Calculated properties

We ran r2SCAN on NaTcO<sub>3</sub> (Pm-3m) and found that its spin polarisation of the current, negative for the minority spin is 0.0 %, its lowest plasma frequency of any direction is 4.34 eV, its highest plasma frequency of any direction is 4.34 eV, its resistivity times mean free path is 12.4 10⁻¹⁶ Ω m², its resistivity times mean free path, along the best axis is 12.4 10⁻¹⁶ Ω m² and its resistivity times mean free path, along the worst axis is 12.4 10⁻¹⁶ Ω m².